First-principles data

r2SCAN+rVV10 predicts that a single adatom of Cu on Al(111) with one quarter of its top-layer sites taken by Zr (remark: this method missed its lab check on metal adatoms; the adatom is metastable, as it's lower once it enters or rearranges the surface; the added element's arrangement is assumed) has an E_b of the adatom relative to the free atom (negative = bound) of -3.044 eV. RPBE predicts that a single adatom of Co on Cu(111) with one quarter of its top-layer sites taken by Sn (remark: the same calculation in r2SCAN+rVV10 missed its lab check on metal adatoms; the added element's arrangement is assumed) has an E_b of the adatom relative to the free atom (negative = bound) of -2.502 eV. rev-vdW-DF2 predicts that a single C adatom on bare RuO2(110) (remark: not checked against measurements; the adatom is metastable, as it's lower once it enters or rearranges the surface) has an E_b of the adatom relative to the free atom (negative = bound) of -6.011 eV. r2SCAN+rVV10 predicts that a Fe adatom on W(211) (remark: this method missed its lab check on metal adatoms; the program warned about an electronic state; the slab's magnetism may be an artefact) has an E_b of the adatom relative to the free atom (negative = bound) of -4.909 eV. r2SCAN+rVV10 gives a single Sb adatom on bare AlN(10-10) (remark: not checked against measurements) an E_b of the adatom relative to the free atom (negative = bound) of -2.308 eV. RPBE predicts that a single adatom of W on Ru(0001) with one quarter of its top-layer sites taken by Cr (remark: the same calculation in r2SCAN+rVV10 missed its lab check on metal adatoms; the added element's arrangement is assumed) has an E_b of the adatom relative to the free atom (negative = bound) of -6.484 eV. r2SCAN+rVV10 predicts that Ru/Ag(2 ML)/Pt(111) (single adatom, pseudomorphic film) (remark: this method missed its lab check on metal adatoms; the slab's magnetism may be an artefact; the added element's arrangement is assumed) has an E_b of the adatom relative to the free atom (negative = bound) of -2.707 eV. RPBE predicts that a F adatom on Nb(110) (remark: not checked against measurements) has an E_b of the adatom relative to the free atom (negative = bound) of -5.327 eV. HSE06+D3(BJ)//r2SCAN+rVV10 predicts that an isolated Ge adatom on the bare InP(110) surface (remark: not checked against measurements) has an E_b of the adatom relative to the free atom (negative = bound) of -2.592 eV. RPBE gives a single Zr adatom on bare CoSi2(111), ending in a Si-Co-Si trilayer (remark: the same calculation in r2SCAN+rVV10 missed its lab check on metal adatoms) an E_b of the adatom relative to the free atom (negative = bound) of -6.883 eV. DFT-PBEsol gives a N adatom on Re(0001) (remark: not checked against measurements) an E_b of the adatom relative to the free atom (negative = bound) of -7.179 eV. DFT-PBEsol predicts that a F adatom on Ir(110) (remark: not checked against measurements) has an E_b of the adatom relative to the free atom (negative = bound) of -4.264 eV. DFT-PBEsol predicts that a single Mg adatom on the uncovered wurtzite ZnO(10-10) surface (remark: the same calculation in r2SCAN+rVV10 missed its lab check on metal adatoms; the adatom is metastable, as it's lower once it enters or rearranges the surface) has an E_b of the adatom relative to the free atom (negative = bound) of -1.976 eV. r2SCAN+rVV10 predicts that an individual iridium adatom on the surface of monolayer 1T-HfS2 (remark: this method missed its lab check on metal adatoms) has an E_b of the adatom relative to the free atom (negative = bound) of -4.860 eV. r2SCAN+rVV10 gives a single adatom of Co on Ta(110) with one quarter of its top-layer sites taken by Pd (remark: this method missed its lab check on metal adatoms; functionals disagree on its spin; the added element's arrangement is assumed) an E_b of the adatom relative to the free atom (negative = bound) of -4.355 eV. rev-vdW-DF2 predicts that a single Rh adatom on monolayer 1T-PtSe2 (remark: the same calculation in r2SCAN+rVV10 missed its lab check on metal adatoms) has an E_b of the adatom relative to the free atom (negative = bound) of -3.445 eV. DFT-PBEsol predicts that a single tungsten adatom on the (111) surface of rhodium with quarter-monolayer carbon coverage (remark: the same calculation in r2SCAN+rVV10 missed its lab check on metal adatoms; the adatom is metastable, as it's lower once it enters or rearranges the surface; the added element's arrangement is assumed) has an E_b of the adatom relative to the free atom (negative = bound) of -8.886 eV. rev-vdW-DF2 predicts that an isolated H adatom on the bare MgO(100) surface (remark: not checked against measurements; the program warned about an electronic state) has an E_b of the adatom relative to the free atom (negative = bound) of -0.739 eV. HSE06+D3(BJ)//r2SCAN+rVV10 gives a single Mg adatom on Si(100)-(2×1), with one Cl on each dimer atom (remark: the same calculation in r2SCAN+rVV10 missed its lab check on metal adatoms; the adatom is metastable, as it's lower once it enters or rearranges the surface; may depend on the cell and k-mesh) an E_b of the adatom relative to the free atom (negative = bound) of -1.134 eV. r2SCAN+rVV10 gives a single Mg adatom on one-layer MoTe2 (remark: this method missed its lab check on metal adatoms) an E_b of the adatom relative to the free atom (negative = bound) of -0.347 eV. r2SCAN+rVV10 predicts that a single Ag adatom on the diamond(111)–H surface at full termination, one H per top C site (remark: this method missed its lab check on metal adatoms) has an E_b of the adatom relative to the free atom (negative = bound) of -0.395 eV. HSE06+D3(BJ)//r2SCAN+rVV10 predicts that an individual indium adatom on the surface of monolayer 1T-SnS2 (remark: the same calculation in r2SCAN+rVV10 missed its lab check on metal adatoms; D3's coefficients switch near this geometry; the program warned about an electronic state; may depend on the cell and k-mesh) has an E_b of the adatom relative to the free atom (negative = bound) of -2.340 eV. r2SCAN+rVV10 predicts that a single S adatom on bare ZrN(100) (remark: not checked against measurements; the program warned about an electronic state) has an E_b of the adatom relative to the free atom (negative = bound) of -5.148 eV. r2SCAN+rVV10 predicts that an isolated Mn adatom on Au(111) under 3% biaxial tensile strain (remark: this method missed its lab check on metal adatoms) has an E_b of the adatom relative to the free atom (negative = bound) of -3.013 eV. RPBE gives a lone Pt adatom on 1.5% biaxially compressed Ti(0001) (remark: the same calculation in r2SCAN+rVV10 missed its lab check on metal adatoms) an E_b of the adatom relative to the free atom (negative = bound) of -6.577 eV. rev-vdW-DF2 predicts that a single F adatom on bare NiAl(110) (remark: not checked against measurements) has an E_b of the adatom relative to the free atom (negative = bound) of -4.867 eV. DFT-PBEsol gives a Zr adatom on Pd(111) (remark: the same calculation in r2SCAN+rVV10 missed its lab check on metal adatoms) an E_b of the adatom relative to the free atom (negative = bound) of -8.151 eV. r2SCAN+rVV10 gives an isolated Y adatom on the bare TiN(100) surface (remark: this method missed its lab check on metal adatoms; the program warned about an electronic state) an E_b of the adatom relative to the free atom (negative = bound) of -2.946 eV. HSE06+D3(BJ)//r2SCAN+rVV10 gives a single Au adatom on one-layer WS2 (remark: the same calculation in r2SCAN+rVV10 missed its lab check on metal adatoms) an E_b of the adatom relative to the free atom (negative = bound) of -0.886 eV. HSE06+D3(BJ)//r2SCAN+rVV10 gives an individual nitrogen adatom on the surface of monolayer 1T-ZrS2 (remark: not checked against measurements; the adatom is metastable, as it's lower once it enters or rearranges the surface) an E_b of the adatom relative to the free atom (negative = bound) of -1.839 eV. rev-vdW-DF2 gives a single Hf adatom on bare β-Mo2N(001) (remark: the same calculation in r2SCAN+rVV10 missed its lab check on metal adatoms) an E_b of the adatom relative to the free atom (negative = bound) of -5.659 eV. DFT-PBEsol predicts that Ag/H/Ge(100)-(2×1) (single Ag adatom, one H per dimer atom) (remark: the same calculation in r2SCAN+rVV10 missed its lab check on metal adatoms; it lies within the top layers, so is no ordinary adatom) has an E_b of the adatom relative to the free atom (negative = bound) of -1.450 eV.